DFT results

Task: estimate the HISS result for W3Mo2S5Se5 [Cm].
Answer: computed VBM–CBM gap 1.56 eV

Q: What does r²SCAN give for the (0 0 1) surface plane of B19 VPt (4.7 Å thin film)?
A: The specific surface energy is 2.08 J/m^2.

Task: estimate the GGA-PBEsol result for CaMg6Y2 [P-31m].
Answer: DOS within ~0.4 eV of E_F 0.832 states/eV per atom

Task: estimate the vdW-DF-cx result for the (0001) surface of Mg4Zn3 [P63/m] (11.5 Å film).
Answer: work function 3.94 eV